r2SCAN+rVV10 with HSE06 band edges run on CdInPSe (space group R3m), F on Se's site, in the growth that favours it most (remark: further charges may be stable) finished: ΔE_f(q = +1) with the Fermi energy at the VBM = 0.01 eV, ΔE_f(q = -1) with the Fermi energy at the VBM = 2.70 eV
r2SCAN with HSE06 band edges run on CrVO4-type indium(III) phosphate, Mg dopant on an In site, growth conditions most conducive to defect formation (remark: further charges may be stable) finished: ΔE_f(q = +1) with the Fermi energy at the VBM = 2.10 eV, ΔE_f(q = 0) with the Fermi energy at the VBM = 1.22 eV, ΔE_f(q = -1) with the Fermi energy at the VBM = 2.75 eV